* amorphous SiO2 with 4.1 OH per nm², bis(ethylcyclopentadienyl)ruthenium adsorbed on a full inhibitor layer of acetic acid (bound by AcOH + OH* → C2H3O2* + H2O; 3.4 per nm²), 1.45 nm² cell: transition-state theory on HSE06-D3(BJ)//r2SCAN+rVV10 (remark: not checked against measurements; one patch of a glass that a learned potential made; the slab has a lower form; with estimated vibrations) Arrhenius desorption activation energy of the intact molecule at 250 °C 0.74 eV, log10(k_des/s⁻¹) for molecular desorption at 150 °C 9.4, log10(k_des/s⁻¹) for molecular desorption at 250 °C 11.1, log10(k_des/s⁻¹) for molecular desorption at 350 °C 12.2
* bare W(110), tetrakis(dimethylamido)hafnium adsorbed on a full inhibitor layer of bis(dimethylamino)dimethylsilane (bound by SiMe2(NMe2)2 → SiC4H12N* + C2H6N*; 1.3 per nm²), 1.48 nm² cell: transition-state theory on r2SCAN+rVV10 (remark: not checked against measurements; with estimated vibrations) Arrhenius desorption activation energy of the intact molecule at 250 °C 0.66 eV, log10 of the desorption prefactor of the molecularly adsorbed species in s⁻¹ at 250 °C 19.1, log10(k_des/s⁻¹) for molecular desorption at 150 °C 11.2, log10(k_des/s⁻¹) for molecular desorption at 250 °C 12.7
* amorphous Si3N4 with 4.3 NH2 and 4.3 NH per nm², tetrakis(dimethylamido)hafnium adsorbed on a full inhibitor layer of butylamine (bound by BuNH2 → C4H11N*; 1.7 per nm²), less one molecule per cell,, 1.16 nm² cell: transition-state theory on ωB97M-V//r2SCAN+rVV10 (remark: not checked against measurements; one patch of a glass that a learned potential made; the slab has a lower form; with estimated vibrations) Arrhenius desorption activation energy of the intact molecule at 250 °C 1.75 eV, log10(k_des/s⁻¹) for molecular desorption at 150 °C 3.0, log10(k_des/s⁻¹) for molecular desorption at 250 °C 6.9, log10(k_des/s⁻¹) for molecular desorption at 350 °C 9.6